Computed values

[SevenNet-0 (machine-learned potential)] trigonal TaSiC2 in P3m1, #156: lowest optical phonon at the zone centre (negative if imaginary) = 45.36 cm⁻¹
[PET-MAD-S 1.6 (machine-learned potential)] trigonal HfMoN2 in P-3m1, #164: lowest optical phonon at the zone centre (negative if imaginary) = 140.4 cm⁻¹
[GGA-PBEsol] tetragonal TlTcO4: lowest optical phonon at the zone centre (negative if imaginary) = 41.13 cm⁻¹, mean electronic relative permittivity = 4.307, long-wavelength refractive index (mean over directions) = 2.075, birefringence (extraordinary less ordinary index) = -0.068
[PBE+U] tetragonal Ce3ZrO8 in P4/mmm, #123: lowest optical phonon at the zone centre (negative if imaginary) = -73.12 cm⁻¹
[SevenNet-0 (machine-learned potential)] tetragonal Pb2AlNbO6 in P4/mmm, #123: lowest optical phonon at the zone centre (negative if imaginary) = -117.1 cm⁻¹
[GGA-PBE] tetragonal Rb2Mg2SbBi in P4mm, #99: lowest optical phonon at the zone centre (negative if imaginary) = 55.24 cm⁻¹
[MACE-MPA-0 (machine-learned potential)] tetragonal ordered Cd0.5Hg0.5S in P-4m2, #115, +1% uniaxial deformation along [110]: lowest optical phonon at the zone centre (negative if imaginary) = 33.71 cm⁻¹
[MACE-MPA-0 (machine-learned potential)] orthorhombic Ti2NbCo8Cu in Pmm2, #25: lowest optical phonon at the zone centre (negative if imaginary) = 46.39 cm⁻¹
[PET-MAD-S 1.6 (machine-learned potential)] Hg3NF3 in Pm-3m: lowest optical phonon at the zone centre (negative if imaginary) = 31.76 cm⁻¹
[MACE-MPA-0 (machine-learned potential)] tetragonal SrFe2ZrO6 in P4/mmm, #123: lowest optical phonon at the zone centre (negative if imaginary) = -217.8 cm⁻¹
[PW91] rhombohedral ordered Sc0.5In0.5N in R-3m, #166: lowest optical phonon at the zone centre (negative if imaginary) = 134.1 cm⁻¹
[GGA-PBE] WC-type MoN, biaxially strained by -3% in the (10-10) plane: lowest optical phonon at the zone centre (negative if imaginary) = 515.2 cm⁻¹